{"compound": "disilicon carbide", "space_group": "Pm", "method": "PBEsol", "average distance between each C atom and its closest neighbour [Å]": 1.561}